DFT results

With PBEsol, we obtain for a (100) slab of Na₄InBr₅ (about 14 Å thick ({310} on the underlying cubic axes), with K for the outermost Na) an electron affinity of 1.50 eV.
With LDA, we obtain for Ca substituting for Mg in Mg2In9Sn (space group P4/mmm) (1 in 4) (remark: doubtful: it includes the strain energy of another functional's geometry) a substitution energy of -1.25 eV.
Calculations on I substituting for Se in Fr3TeSe (space group P3) (1 in 6) with r2SCAN (remark: doubtful: a missing or small moment may come from starting with too little spin, or none) yield a substitution energy of -0.13 eV.
Calculations on a hexagonal Ca₂Mg₆Y(101̄0) slab (space group P6/mmm) (7.9 Å film) with LDA (remark: doubtful: it includes the strain energy of another functional's geometry) yield a surface energy of 0.75 J/m².
With HSE06, we obtain for La4Te2SeS (space group P2/m) (remark: doubtful: the average over energy may be far from the value at the Fermi level itself, and can even change the other way) a density of states within about 0.4 eV of the Fermi level of 0.362 states/eV per atom.
Calculations on a neutral Ni vacancy (4-fold site) in Y2CoNi3Ga4 (space group P-4m2) (30-atom cell) with HSE06 yield a density of states within about 0.4 eV of the Fermi level of 0.465 states/eV per atom.
With r²SCAN+SOC, we obtain for a tungsten substitutional on vanadium in zircon-type scandium orthovanadate (space group I4₁/amd) (1 in 6) (remark: doubtful: it includes the strain energy of another functional's geometry) a substitution energy of 2.48 eV.
With PBEsol, we obtain for a tetragonal Pd₂Ni(001) slab (space group I4/mmm) (21.8 Å film) a surface energy of 1.81 J/m².
Calculations on orthorhombic MnNiZnCd₅ (space group Amm2) with PET-OMat-S (machine-learned potential) yield a bulk modulus of 81 GPa.
With PBEsol, we obtain for monoclinic Mn₂Fe₃Ni₅ (space group P2/m) a lattice constant a of 6.051 Å, a lattice constant b of 2.447 Å and a lattice constant c of 7.523 Å.
With rVV10, we obtain for a copper substitutional on nickel in rhombohedral nickel monoselenide (space group R3̄m) (1 in 14) a substitution energy of 0.34 eV.
With PET-OMAD-S (machine-learned potential), we obtain for a neutral nitrogen vacancy in trigonal Ti₆N (space group P3̄1m) (28-atom cell, N-rich) a formation energy of 4.39 eV.
With r2SCAN, we obtain for neutral antisite phosphorus on the arsenic sublattice (site 2 of 3) in triclinic Ga₈P₅As₃ (space group P1) (32-atom cell, from the pure elements) a formation energy of -0.15 eV.
Calculations on monoclinic CaCuGa₂Sn (space group C2) with r2SCAN yield a volume of 20.5 Å³ per atom.
With PET-OMat-S (machine-learned potential), we obtain for GaAl4N5 (space group I4/m) a shear modulus (Hill average) of 180.4 GPa, a Young's modulus (Hill average) of 440.6 GPa, an elastic constant C11 of 459.4 GPa, an elastic constant C12 of 138.7 GPa, an elastic constant C13 of 192.3 GPa and an elastic constant C33 of 408.1 GPa.
Calculations on neutral antisite copper on the zinc sublattice in hexagonal Sr₂CuZn₂Sb₃ (space group P6₃/mmc) (48-atom cell, from the pure elements) with r²SCAN+rVV10 (remark: doubtful) yield a formation energy of 0.51 eV.
Calculations on a cadmium substitutional on aluminum (12-fold site) in tetragonal YRhAl₅ (space group P4/mmm) (10% Cd) with MS1 yield a density of states within about 0.4 eV of the Fermi level of 0.280 states/eV per atom.
Calculations on a rhombohedral Hf₃ZrCN₂(112̄0) slab (space group R3m) (6.4 Å film) with LDA yield a work function of 3.07 eV.
Calculations on an arsenic substitutional on tellurium in rhombohedral Mg₂Cd₂S₃Te (space group R3m) (1 in 4) with r2SCAN (remark: doubtful: the moment doesn't fit the electron count, so bands are partly filled on this k-mesh) yield a net spin moment of the cell of 0.778 μB and a largest spin moment on one atom of 0.297 μB.
Calculations on a tellurium substitutional on magnesium in trirutile-type magnesium ditantalate (1 in 4) with r²SCAN+rVV10 (remark: doubtful: the moment doesn't fit the electron count, so bands are partly filled on this k-mesh) yield a net spin moment of the cell of 1.63 μB and a largest spin moment on one atom of 0.272 μB.
With HISS, we obtain for a zircon-type ytterbium vanadate(110) slab (4.9 Å film) a net magnetic moment of 0.17 μB per atom.
With r²SCAN+rVV10, we obtain for Cs substituting for Rb in Rb2NiBr5 (space group I4mm) (1 in 8) a net spin moment of the cell of 4 μB and a largest spin moment on one atom of 0.917 μB.
With PBEsol, we obtain for a monoclinic Ag₂AuGaF₆(010) slab (space group C2/m) (17.1 Å film) an ionization potential of 6.44 eV.
Calculations on a tetragonal Pd₆CuAs(100) slab (space group I4/mmm) (10.1 Å film) with optPBE-vdW yield a work function of 5.16 eV.